Computed values

formula	space group	method	mean distance from Li to its 6 nearest neighbours [Å]	mean distance from Na to its 6 nearest neighbours [Å]
NaLi<sub>5</sub>Cl<sub>4</sub>Br<sub>2</sub>	C2/m, #12	DFT-PBEsol	2.628	2.748